Relaxed structures from a DFT study of a Ga vacancy near the interface of Si3N4 on the polar faces of Al0.25Ga0.75N

They can include metastable forms and reference structures, such as a clean host or a free molecule. Learned potentials proposed many of the starting structures, and made any amorphous part.

A periodic cell (Al20Ga54H21N146Si50, charge +2, net moment 1 μB), relaxed in r2SCAN:
291
Lattice="11.4786 0 0 -0.4415 11.4701 0 -0.3003 -0.2072 23.7841" pbc="T T T"
H 7.105 10.354 0.029
N 10.121 1.2 0.44
N 0 6.63 0.534
N 9.125 4.396 0.676
N 6.905 1.963 0.819
N 3.764 2.695 0.815
N 0.705 3.534 0.806
N 6.037 4.997 0.788
N 2.074 8.891 0.813
N 10.485 9.682 0.799
N 4.234 11.057 0.755
N 3.057 5.782 0.939
N 8.244 7.355 0.912
N 5.182 8.028 0.912
N 1.515 0.404 1.015
Ga 3.235 0.848 0.999
N 7.367 10.427 1.005
Ga 8.666 2.49 1.238
Al 0.294 1.715 1.305
Ga 10.085 7.86 1.329
Al 9.166 10.957 1.285
Ga 5.61 3.169 1.435
Ga 10.901 4.88 1.386
Ga 1.747 7.038 1.374
Ga 6.443 0.272 1.475
Ga 2.518 4.086 1.453
Ga 7.787 5.558 1.453
Al 4.714 6.251 1.455
Ga 6.931 8.619 1.532
Ga 3.832 9.304 1.497
Al 0.759 10.133 1.487
N 0.066 1.969 3.147
N 9.123 10.922 3.21
N 8.682 2.492 3.259
N 10.896 4.855 3.299
N 10.017 7.809 3.284
N 0.769 9.858 3.274
N 6.309 0.191 3.419
N 5.494 3.238 3.405
N 2.523 4.023 3.404
N 7.75 5.504 3.372
N 4.781 6.299 3.378
N 1.71 7.035 3.367
N 6.889 8.594 3.443
N 3.837 9.286 3.42
Ga 9.997 1.193 3.934
Ga 9.146 4.266 3.944
Al 3.012 5.801 3.934
Ga 10.518 9.648 3.894
Ga 6.894 1.982 3.964
Ga 0.749 3.569 3.96
Al 6.02 5.013 3.986
Ga -0.08 6.625 3.972
Ga 8.276 7.317 3.97
Al 5.175 8.05 4.018
Al 2.066 8.808 3.966
Ga 7.359 10.414 3.966
Ga 3.725 2.746 4.157
Ga 4.156 11.036 4.19
N 2.81 0.765 4.444
N 2.023 0.55 5.639
N 10.155 1.214 5.871
N 7.009 1.944 5.928
N 0.802 3.573 5.904
N 9.261 4.292 5.894
N 6.122 5.041 5.868
N 3.01 5.83 5.862
N -0.026 6.562 5.931
N 8.348 7.363 5.908
N 5.203 8.111 5.901
N 2.209 8.821 5.88
N 10.577 9.678 5.859
N 7.447 10.447 5.915
N 3.947 2.791 6.052
N 4.429 11.088 6.095
Ga 0.467 1.758 6.439
Ga 0.916 10.151 6.402
Ga 8.8 2.492 6.507
Al 10.984 4.812 6.513
Ga 7.892 5.563 6.495
Ga 4.786 6.308 6.532
Al 1.726 7.084 6.486
Ga 10.135 7.89 6.511
Ga 6.989 8.634 6.505
Ga 9.244 10.907 6.527
Al 6.604 0.194 6.568
Ga 5.733 3.281 6.581
Ga 2.579 4.077 6.582
Al 3.916 9.322 6.571
Ga 3.631 0.996 6.702
N 0.478 1.68 8.436
N 8.794 2.493 8.447
N 11.013 4.783 8.409
N 7.85 5.552 8.433
N 1.744 7.09 8.38
N 3.946 9.309 8.447
N 0.893 10.221 8.425
N 6.574 0.209 8.465
N 5.672 3.28 8.532
N 2.633 4.008 8.526
N 4.846 6.303 8.493
N 10.133 7.913 8.456
N 6.964 8.621 8.451
N 9.239 10.911 8.476
N 3.474 1.001 8.6
Ga 9.221 4.307 9.021
Ga -0.023 6.599 9.017
Ga 8.343 7.361 9.006
Al 5.25 8.074 9.045
Ga 10.137 1.228 9.071
Ga 7.025 1.988 9.109
Al 3.937 2.771 9.141
Ga 0.855 3.501 9.113
Al 6.138 5.034 9.068
Ga 3.037 5.823 9.108
Ga 2.162 8.861 9.091
Ga 10.604 9.698 9.136
Ga 7.466 10.396 9.089
Ga 4.359 11.104 9.101
Al 1.747 0.447 9.156
N 9.213 4.308 10.944
N -0.002 6.636 10.942
N 8.363 7.38 10.917
N 5.229 8.074 10.93
N 10.105 1.293 11.025
N 3.933 2.76 11.038
N 6.151 5 10.964
N 7.458 10.403 11.048
N 4.289 11.036 11.03
N 1.704 0.447 11.079
N 7.069 1.972 11.079
N 0.836 3.484 11.125
N 2.982 5.833 11.068
N 2.187 8.802 11.066
N 10.589 9.749 11.171
Ga 10.98 4.864 11.516
Ga 6.496 0.156 11.596
Al 8.82 2.572 11.57
Ga 5.709 3.226 11.634
Ga 7.89 5.622 11.576
Ga 4.807 6.266 11.563
Ga 10.115 7.904 11.585
Ga 7.003 8.591 11.561
Al 3.938 9.254 11.603
Ga 3.492 0.947 11.718
Al 0.374 1.697 11.653
Ga 2.622 4.038 11.747
Al 1.675 7.07 11.671
Ga 9.165 11.019 11.727
Ga 0.954 10.11 11.853
H 0.253 1.521 13.233
H 3.693 1.107 13.294
N 6.121 0.008 13.427
N 8.958 2.943 13.378
N 10.789 5.206 13.443
N 6.978 8.281 13.448
N 8.071 5.772 13.496
N 4.996 6.108 13.473
N 9.996 7.823 13.483
N 1.409 7.124 13.553
N 4.056 8.688 13.555
N 2.999 4.247 13.704
N 9.047 -0.005 13.792
N 5.604 3.14 13.766
N 1.564 9.813 13.809
H -0.026 4.539 13.863
Si 9.147 4.566 13.928
H 4.257 9.627 13.943
H 6.585 3.383 13.958
Si 8.398 7.42 14.003
Si 5.488 7.633 14.049
Si -0.22 6.842 14.112
H 0.456 2.673 14.293
Si 4.633 4.654 14.257
Si 2.385 8.338 14.319
H 9.35 10.972 14.341
Si 5.666 1.338 14.453
Si 6.989 11.171 14.483
Si 8.866 1.715 14.554
N 0.542 3.417 15.001
Si 0.892 10.6 15.1
N 7.295 1.377 15.155
Si 2.13 3.954 15.176
N 1.535 0.808 15.361
N 10.671 10.657 15.525
N 9.189 4.324 15.598
N 3.325 2.797 15.727
N 8.461 7.864 15.707
N 4.67 0.509 15.756
N 10.11 1.845 15.763
N 5.684 7.661 15.758
N 6.59 10.18 15.79
N -0.39 6.8 15.864
Si 10.601 3.47 16.031
N 4.737 4.848 15.976
N 2.807 8.049 16.008
Si -0.097 0.812 16.133
Si 3.031 1.183 16.111
H 9.022 5.12 16.2
N 1.949 5.294 16.266
Si 7.035 8.591 16.298
Si 9.796 7.591 16.747
N 1.279 10.028 16.741
Si 4.37 7.949 16.751
Si 5.272 10.88 16.774
H 6.437 2.08 16.937
Si 4.564 3.37 16.867
Si 0.476 5.774 17.017
Si 3.447 5.421 17.073
Si -0.372 10.202 17.147
N 4.234 9.601 17.375
N 11.069 4.223 17.466
Si 2.499 9.174 17.45
N 5.701 2.373 17.587
H 6.797 6.051 17.684
N 2.605 1.373 17.765
N 10.29 8.923 17.788
N -0.137 0.323 17.858
N 9.384 6.44 17.938
N 6.844 0.129 18.032
N 3.483 4.007 18.047
N 4.058 6.723 17.96
N 7.072 8.77 18.009
H 1.962 0.667 18.104
N 0.584 6.76 18.448
H 8.739 2.144 18.464
Si 7.912 5.998 18.643
Si 7.361 10.363 18.733
Si 2.651 2.738 18.797
Si 10.042 3.894 18.904
Si 5.921 1.279 19.022
N 9.628 2.211 18.954
N 8.335 4.434 19.194
Si 10.544 6.522 19.23
N 2.095 8.857 19.181
Si 10.344 0.692 19.262
N 8.965 10.678 19.345
Si 10.092 9.302 19.49
Si 6.49 8.13 19.574
Si 4.26 6.299 19.688
N 4.971 -0.038 19.822
N 1.267 3.037 19.803
Si 1.584 7.279 19.797
N 10.906 4.986 19.928
N 3.773 2.321 20.002
N 5.401 4.918 20.011
N 2.548 5.868 20.117
N 7.479 6.862 20.1
N 4.879 7.939 20.131
N 6.376 2.493 20.233
N 9.876 7.781 20.171
N 6.622 9.763 20.17
N 2.114 0.332 20.337
Si 7.092 4.063 20.296
N -0.046 9.896 20.442
Si 1.693 10.074 20.412
Si 1.099 4.667 20.458
Si 3.741 0.746 20.648
Si 4.875 3.387 20.604
Si 4.772 9.743 20.643
Si 1.092 1.605 20.886
N 10.957 0.945 20.984
H -0.409 10.705 20.963
Si 8.673 7.379 21.325
N 0.685 7.378 21.413
H 0.148 8.246 21.375
N 3.12 9.897 21.505
Si 7.248 10.098 21.771
N 8.327 0.296 21.978
N 7.314 4.327 22.039
N 0.755 4.842 22.169
N 9.52 6.032 22.211
N 8.185 8.753 22.176
H 7.514 0.841 22.286
N 4.486 3.664 22.261
N 5.514 10.151 22.258
N 4 0.939 22.352
Si 9.759 1.269 22.35
N 1.632 2.303 22.379
N 10.072 3.048 22.358
H 5.451 6.145 22.424
Si -0.189 6.251 22.5
Si 8.924 4.413 22.688
Si 5.742 4.752 22.818
Si 4.034 10.812 22.779
Si 3.388 2.461 22.853
Si 0.329 3.368 22.871
H 1.859 8.651 23.578
H 10.137 9.448 23.559
H 7.886 7.293 23.684
H 4.903 7.866 23.675

A periodic cell (Al20Ga54H21N146Si50, charge +2, net moment 1 μB), relaxed in r2SCAN:
291
Lattice="11.4786 0 0 -0.4415 11.4701 0 -0.3003 -0.2072 23.7841" pbc="T T T"
H 7.286 10.363 0.015
N 10.196 1.241 0.447
N 0.047 6.688 0.553
N 10.496 9.703 0.611
N 9.176 4.451 0.68
N 2.141 8.932 0.695
Al 0.8 10.232 0.655
N 6.977 2.026 0.767
N 3.805 2.755 0.83
N 0.753 3.58 0.818
N 6.085 5.075 0.769
N 4.291 11.12 0.77
N 8.328 7.423 0.945
N 5.241 8.095 0.915
N 1.604 0.435 0.967
N 3.085 5.885 0.993
N 7.479 10.469 1
Ga 8.731 2.546 1.24
Al 9.263 11.024 1.288
Ga 6.54 0.324 1.408
Ga 3.336 0.921 1.441
Al 0.371 1.747 1.389
Ga 5.674 3.228 1.391
Ga 2.562 4.155 1.443
Ga 10.954 4.915 1.407
Ga 7.84 5.616 1.447
Ga 1.771 7.122 1.403
Ga 10.166 7.917 1.36
Al 4.766 6.319 1.457
Ga 6.994 8.681 1.541
Ga 3.893 9.38 1.485
N 0.223 1.948 3.187
N 8.745 2.577 3.242
N 9.263 10.988 3.21
N 3.739 1.062 3.3
N 5.658 3.377 3.349
N 10.966 4.973 3.314
N 10.193 8.037 3.321
N 6.565 0.24 3.358
N 2.561 4.146 3.392
N 7.844 5.621 3.371
N 4.831 6.379 3.377
N 1.733 7.33 3.402
N 3.907 9.371 3.415
N 6.963 8.659 3.451
Ga 10.107 1.318 3.893
Ga 6.987 2.059 3.923
Ga 0.791 3.555 3.927
Ga 9.215 4.334 3.933
Al 3.037 5.914 3.914
Ga 3.88 2.853 3.977
Al 6.099 5.104 3.971
Ga -0.018 6.71 4.014
Ga 8.371 7.416 3.975
Al 5.239 8.107 4.017
Ga 7.486 10.468 3.965
Ga 4.404 11.153 4.032
Ga 10.574 9.864 4.082
Al 2.235 9.012 4.185
N 1.083 10.758 4.434
N 1.658 0.112 5.626
N 2.998 5.81 5.845
N 10.059 1.185 5.856
N 6.973 1.943 5.894
N 3.857 2.691 5.907
N 0.776 3.485 5.895
N 9.251 4.284 5.888
N 6.092 5.018 5.856
N 8.33 7.336 5.909
N 5.2 8.109 5.897
N 7.423 10.439 5.918
N -0.022 6.534 5.96
N 2.204 8.77 6.027
N 10.496 9.598 5.986
N 4.391 11.073 5.971
Ga 0.359 1.646 6.406
Al 6.556 0.198 6.529
Ga 3.448 0.864 6.454
Ga 8.754 2.485 6.492
Ga 5.649 3.228 6.52
Ga 2.555 4.01 6.506
Al 10.983 4.759 6.507
Ga 7.865 5.53 6.487
Ga 4.771 6.296 6.519
Al 1.732 7.02 6.539
Ga 6.984 8.625 6.509
Ga 10.088 7.808 6.567
Al 3.93 9.323 6.584
Ga 9.183 10.901 6.582
Ga 0.796 9.957 6.685
N 6.53 0.187 8.431
N 3.39 0.941 8.442
N 0.432 1.625 8.422
N 8.759 2.47 8.438
N 10.991 4.747 8.407
N 7.819 5.52 8.426
N 1.727 7.04 8.421
N 5.62 3.246 8.48
N 2.608 3.965 8.47
N 4.821 6.283 8.484
N 10.102 7.861 8.502
N 6.945 8.595 8.453
N 3.933 9.293 8.453
N 9.201 10.882 8.518
N 0.841 10.127 8.588
Ga 9.195 4.28 9.016
Al 6.101 4.996 9.043
Ga -0.043 6.551 9.045
Ga 8.305 7.32 9.024
Al 5.231 8.051 9.048
Ga 10.097 1.208 9.085
Ga 6.984 1.969 9.077
Al 3.886 2.701 9.057
Ga 0.834 3.454 9.078
Ga 3.024 5.76 9.101
Ga 7.415 10.379 9.095
Ga 4.302 11.109 9.058
Al 1.709 0.41 9.155
Ga 2.171 8.796 9.15
Ga 10.53 9.646 9.222
N 9.19 4.288 10.942
N 6.122 4.97 10.945
N 8.334 7.351 10.931
N 5.209 8.053 10.931
N 10.075 1.273 11.036
N 3.899 2.711 10.976
N -0.018 6.607 10.964
N 4.256 11.026 11
N 1.676 0.422 11.076
N 7.04 1.954 11.053
N 0.816 3.453 11.103
N 2.967 5.791 11.063
N 2.181 8.764 11.105
N 7.424 10.385 11.052
N 10.547 9.721 11.223
Ga 10.962 4.829 11.519
Ga 6.46 0.145 11.582
Al 0.349 1.675 11.65
Al 8.788 2.555 11.568
Ga 5.667 3.194 11.595
Ga 7.859 5.591 11.581
Ga 4.788 6.243 11.557
Ga 10.09 7.864 11.608
Ga 6.983 8.572 11.569
Al 3.928 9.242 11.612
Ga 3.461 0.923 11.71
Ga 2.606 3.994 11.723
Al 1.666 7.03 11.689
Ga 9.128 11.004 11.751
Ga 0.932 10.083 11.864
H 0.237 1.518 13.233
H 3.656 1.096 13.279
N 6.107 0.007 13.419
N 8.934 2.932 13.377
N 10.776 5.185 13.447
N 8.052 5.754 13.502
N 4.986 6.101 13.466
N 9.984 7.796 13.5
N 6.971 8.27 13.456
N 1.403 7.103 13.568
N 4.05 8.682 13.563
N 5.587 3.125 13.742
N 2.993 4.223 13.69
N 9.037 -0.016 13.795
N 1.553 9.8 13.813
H 6.574 3.368 13.909
H -0.041 4.517 13.869
Si 9.132 4.551 13.934
Si 8.386 7.401 14.014
H 4.25 9.616 13.959
Si -0.226 6.822 14.122
Si 5.481 7.623 14.053
Si 4.626 4.643 14.243
H 0.455 2.671 14.304
Si 2.376 8.328 14.326
H 9.339 10.961 14.347
Si 5.662 1.337 14.451
Si 6.975 11.165 14.476
Si 8.858 1.708 14.557
N 0.541 3.413 15.012
Si 0.893 10.601 15.101
N 7.287 1.37 15.151
Si 2.129 3.955 15.175
N 1.538 0.81 15.356
N 10.671 10.662 15.527
N 9.184 4.319 15.606
N 3.328 2.802 15.726
N 8.457 7.857 15.717
N 4.668 0.514 15.756
N 10.106 1.846 15.762
N 5.683 7.659 15.761
N 6.585 10.18 15.789
N -0.39 6.798 15.872
Si 10.599 3.472 16.042
N 4.739 4.851 15.961
N 2.805 8.052 16.016
Si -0.094 0.818 16.128
Si 3.031 1.187 16.112
H 9.011 5.118 16.201
N 1.954 5.299 16.261
Si 7.033 8.592 16.303
N 1.282 10.036 16.743
Si 9.799 7.598 16.754
Si 4.372 7.956 16.755
Si 5.277 10.888 16.778
H 6.446 2.09 16.936
Si 4.571 3.379 16.863
Si 0.486 5.78 17.021
Si 3.456 5.431 17.064
Si -0.368 10.213 17.149
N 4.237 9.609 17.371
N 11.075 4.232 17.472
Si 2.504 9.187 17.453
N 5.71 2.384 17.585
H 6.808 6.072 17.712
N 2.6 1.389 17.763
N 10.295 8.934 17.791
N -0.13 0.336 17.857
N 6.851 0.141 18.031
N 3.494 4.022 18.04
N 9.397 6.453 17.953
N 4.067 6.729 17.961
N 7.078 8.784 18.013
H 1.949 0.69 18.102
N 0.604 6.774 18.449
H 8.742 2.165 18.498
Si 7.927 6.017 18.665
Si 7.373 10.379 18.734
Si 2.669 2.753 18.796
Si 10.059 3.912 18.915
Si 5.922 1.294 19.025
N 9.644 2.23 18.964
N 8.355 4.451 19.207
Si 10.566 6.536 19.235
N 2.111 8.875 19.187
Si 10.36 0.711 19.268
N 8.98 10.696 19.351
Si 10.111 9.322 19.496
Si 6.503 8.15 19.582
Si 4.279 6.309 19.69
N 4.98 -0.04 19.815
N 1.3 3.058 19.817
Si 1.608 7.297 19.797
N 10.93 5.003 19.937
N 3.821 2.329 19.966
N 5.423 4.928 20.014
N 2.567 5.886 20.124
N 7.502 6.893 20.119
N 4.893 7.953 20.134
N 6.402 2.501 20.239
N 9.908 7.8 20.178
N 6.643 9.78 20.177
N 2.14 0.354 20.345
Si 7.115 4.067 20.305
Si 1.719 10.097 20.42
Si 1.126 4.686 20.47
N -0.027 9.921 20.454
Si 3.771 0.771 20.647
Si 4.896 3.398 20.618
Si 4.783 9.762 20.662
Si 1.12 1.627 20.901
H -0.387 10.753 20.942
N 10.983 0.966 20.989
Si 8.703 7.408 21.331
N 0.716 7.408 21.423
H 0.164 8.264 21.367
N 3.131 9.911 21.532
Si 7.264 10.139 21.77
N 8.358 0.327 21.997
N 7.345 4.359 22.04
N 0.783 4.868 22.183
N 9.553 6.071 22.227
N 8.237 8.802 22.18
H 7.55 0.877 22.314
N 4.061 0.977 22.327
N 4.501 3.683 22.27
N 5.532 10.179 22.265
Si 9.797 1.3 22.365
N 1.655 2.319 22.392
N 10.102 3.078 22.364
H 5.46 6.178 22.388
Si -0.155 6.281 22.509
Si 8.957 4.444 22.691
Si 5.761 4.791 22.799
Si 4.053 10.868 22.805
Si 3.411 2.449 22.895
Si 0.363 3.388 22.889
H 9.793 9.337 23.442
H 2.066 8.516 23.495
H 7.994 7.365 23.716
H 4.977 7.946 23.678

A periodic cell (Al20Ga54H21N146Si50, charge +3), relaxed in r2SCAN:
291
Lattice="11.4786 0 0 -0.4415 11.4701 0 -0.3003 -0.2072 23.7841" pbc="T T T"
H 7.197 10.326 0.019
N 10.132 1.219 0.442
N 0.038 6.65 0.528
N 1.504 0.486 0.67
N 9.17 4.403 0.669
N 6.958 1.974 0.788
N 3.793 2.69 0.847
N 0.741 3.559 0.797
N 6.087 5.011 0.764
N 2.135 8.913 0.784
N 10.549 9.699 0.825
N 4.253 11.068 0.77
N 8.314 7.365 0.913
N 5.27 8.012 0.873
N 3.097 5.817 0.968
N 7.428 10.428 1
Ga 3.209 0.864 1.235
Ga 8.716 2.499 1.235
Al 0.851 10.266 1.169
Al 0.327 1.728 1.308
Ga 1.778 7.064 1.34
Ga 10.144 7.86 1.3
Al 9.209 10.996 1.272
Ga 6.486 0.28 1.407
Ga 5.661 3.18 1.37
Ga 2.541 4.105 1.42
Ga 10.94 4.878 1.393
Ga 7.838 5.562 1.428
Al 4.776 6.252 1.439
Ga 6.998 8.623 1.526
Ga 3.941 9.279 1.456
N 1.729 10.449 3.045
N 0.202 1.893 3.136
N 2.561 11.383 3.095
N 8.73 2.508 3.247
N 9.169 10.964 3.205
N 5.642 3.303 3.342
N 10.959 4.891 3.303
N 1.726 7.175 3.345
N 10.135 7.876 3.273
N 6.417 0.207 3.36
N 2.537 4.086 3.377
N 7.841 5.538 3.353
N 4.846 6.277 3.364
N 6.995 8.593 3.439
N 4.041 9.164 3.388
Ga 10.115 1.269 3.932
Ga 6.975 1.994 3.949
Ga 9.214 4.267 3.942
Al 3.033 5.873 3.898
Ga 0.769 3.484 3.954
Al 6.127 5.049 3.973
Ga -0.019 6.621 4.003
Ga 8.341 7.305 3.978
Al 5.308 7.985 4.029
Al 2.323 8.802 4.034
Ga 10.186 9.611 4.027
Ga 7.372 10.44 3.967
Ga 3.941 3.105 4.11
Ga 4.343 10.955 4.078
N 3.003 5.838 5.828
N 10.097 1.23 5.879
N 6.984 1.944 5.904
N 3.898 2.746 5.935
N 0.772 3.543 5.906
N 9.256 4.294 5.891
N 6.116 5.023 5.852
N -0.018 6.56 5.939
N 8.356 7.353 5.905
N 5.216 8.104 5.899
N 2.188 8.847 5.889
N 10.54 9.652 5.866
N 7.422 10.451 5.908
N 1.708 0.464 6.01
N 4.37 11.107 5.982
Al 6.551 0.207 6.545
Ga 0.404 1.721 6.535
Ga 8.77 2.496 6.514
Ga 2.533 4.058 6.55
Al 10.984 4.793 6.521
Ga 7.886 5.546 6.505
Ga 4.781 6.298 6.53
Al 1.729 7.087 6.502
Ga 6.995 8.633 6.52
Ga 0.861 10.176 6.531
Ga 3.434 0.941 6.566
Ga 5.698 3.248 6.567
Ga 10.129 7.852 6.554
Al 3.918 9.339 6.558
Ga 9.205 10.949 6.56
N 6.542 0.206 8.437
N 10.996 4.79 8.414
N 7.832 5.549 8.432
N 1.737 7.087 8.382
N 3.932 9.319 8.427
N 3.447 1.002 8.536
N 0.412 1.707 8.536
N 8.758 2.498 8.452
N 5.636 3.278 8.502
N 2.615 4.001 8.49
N 4.832 6.304 8.48
N 10.113 7.908 8.475
N 6.955 8.62 8.451
N 0.849 10.171 8.519
N 9.217 10.912 8.492
Ga 9.206 4.306 9.031
Ga -0.031 6.596 9.033
Ga 8.322 7.353 9.022
Al 5.233 8.08 9.039
Al 1.721 0.452 9.144
Ga 10.094 1.239 9.116
Ga 6.99 1.988 9.101
Al 3.904 2.751 9.116
Ga 0.837 3.51 9.139
Al 6.116 5.028 9.06
Ga 3.028 5.809 9.101
Ga 2.156 8.85 9.12
Ga 7.436 10.402 9.092
Ga 4.317 11.129 9.079
Ga 10.567 9.691 9.194
N 8.348 7.378 10.926
N 5.217 8.078 10.922
N 3.907 2.762 11.017
N 9.198 4.31 10.953
N 6.135 4.996 10.952
N -0.013 6.639 10.952
N 7.438 10.407 11.046
N 4.268 11.042 11.014
N 1.693 0.45 11.083
N 10.073 1.293 11.06
N 7.043 1.974 11.068
N 0.824 3.495 11.142
N 2.973 5.834 11.051
N 2.184 8.798 11.084
N 10.56 9.751 11.208
Ga 10.967 4.864 11.529
Ga 6.472 0.16 11.588
Al 8.791 2.576 11.583
Ga 5.679 3.224 11.63
Ga 7.869 5.618 11.579
Ga 4.794 6.268 11.557
Ga 10.102 7.899 11.598
Ga 6.989 8.595 11.564
Al 3.932 9.261 11.606
Ga 3.476 0.957 11.712
Al 0.359 1.7 11.652
Al 1.671 7.066 11.676
Ga 2.609 4.05 11.774
Ga 9.136 11.024 11.76
Ga 0.945 10.117 11.853
H 0.248 1.507 13.237
H 3.727 1.123 13.293
N 6.104 0.003 13.42
N 8.933 2.95 13.389
N 10.783 5.205 13.454
N 8.066 5.779 13.5
N 5.015 6.107 13.463
N 9.988 7.813 13.493
N 6.975 8.292 13.454
N 1.4 7.137 13.555
N 4.055 8.69 13.559
N 5.587 3.139 13.743
N 2.977 4.286 13.683
N 9.03 -0.005 13.801
N 1.561 9.819 13.811
H 6.566 3.381 13.944
H -0.03 4.534 13.87
Si 9.139 4.568 13.939
H 4.258 9.627 13.949
Si 8.388 7.426 14.011
Si 5.488 7.632 14.049
Si -0.219 6.837 14.121
Si 4.599 4.651 14.234
H 0.45 2.666 14.295
Si 2.382 8.344 14.313
Si 5.628 1.34 14.437
H 9.332 10.972 14.353
Si 6.97 11.174 14.481
Si 8.845 1.719 14.561
N 0.546 3.407 15.005
N 7.268 1.376 15.144
Si 2.15 3.936 15.147
Si 0.886 10.601 15.102
N 1.529 0.806 15.372
N 10.664 10.657 15.527
N 9.191 4.33 15.608
N 3.34 2.775 15.726
N 8.462 7.868 15.714
N 4.662 0.492 15.76
N 10.095 1.847 15.767
N 5.686 7.657 15.759
N 6.582 10.179 15.79
N -0.385 6.803 15.872
Si 10.605 3.47 16.031
N 4.728 4.842 15.961
N 2.809 8.05 16.009
Si -0.106 0.815 16.131
Si 3.027 1.183 16.122
H 9.03 5.127 16.21
N 1.954 5.282 16.26
Si 7.033 8.592 16.301
N 1.275 10.025 16.742
Si 9.8 7.594 16.75
Si 4.373 7.938 16.754
Si 5.273 10.882 16.773
H 6.425 2.069 16.934
Si 4.55 3.361 16.855
Si 0.487 5.766 17.013
Si 3.451 5.412 17.066
Si -0.375 10.206 17.148
N 4.229 9.596 17.368
N 11.071 4.223 17.468
Si 2.496 9.176 17.455
N 5.685 2.354 17.584
H 6.798 6.058 17.699
N 2.594 1.363 17.776
N 10.293 8.925 17.794
N -0.139 0.326 17.859
N 9.39 6.447 17.945
N 6.845 0.124 18.034
N 4.06 6.718 17.96
N 7.071 8.772 18.013
H 1.934 0.673 18.114
N 3.495 4.015 18.057
N 0.596 6.76 18.449
H 8.747 2.147 18.472
Si 7.92 6.001 18.649
Si 7.366 10.365 18.738
Si 2.663 2.742 18.792
Si 10.053 3.895 18.903
Si 5.915 1.273 19.021
N 9.634 2.215 18.966
N 8.348 4.436 19.194
Si 10.556 6.525 19.228
N 2.104 8.86 19.185
Si 10.353 0.696 19.267
N 8.971 10.682 19.354
Si 10.101 9.311 19.493
Si 6.495 8.132 19.576
Si 4.27 6.29 19.685
N 4.975 -0.058 19.821
N 1.283 3.04 19.803
Si 1.6 7.282 19.794
N 10.922 4.99 19.929
N 3.8 2.314 19.983
N 5.417 4.913 20.026
N 2.559 5.871 20.122
N 7.496 6.873 20.109
N 4.887 7.933 20.133
N 6.391 2.484 20.229
N 9.89 7.786 20.176
N 6.633 9.76 20.179
N 2.132 0.331 20.349
Si 7.108 4.05 20.292
Si 1.705 10.076 20.425
Si 1.122 4.669 20.454
N -0.037 9.9 20.452
Si 3.761 0.75 20.646
Si 4.887 3.38 20.613
Si 4.776 9.737 20.659
Si 1.115 1.609 20.892
N 10.977 0.947 20.986
H -0.398 10.715 20.968
Si 8.687 7.388 21.331
N 0.696 7.393 21.411
H 0.161 8.261 21.37
N 3.124 9.881 21.526
Si 7.257 10.107 21.772
N 8.346 0.3 21.984
N 7.344 4.323 22.031
N 0.776 4.857 22.166
N 9.54 6.042 22.215
N 8.209 8.764 22.193
H 7.538 0.849 22.3
N 4.046 0.944 22.336
Si 9.785 1.274 22.346
N 4.504 3.65 22.279
N 5.522 10.153 22.27
N 1.67 2.335 22.362
N 10.105 3.053 22.352
H 5.471 6.146 22.401
Si -0.17 6.259 22.485
Si 8.955 4.411 22.677
Si 5.768 4.753 22.79
Si 4.033 10.825 22.792
Si 3.403 2.427 22.877
Si 0.363 3.377 22.863
H 1.947 8.638 23.548
H 5.019 7.843 23.636
H 10.163 9.46 23.581
H 7.955 7.312 23.685
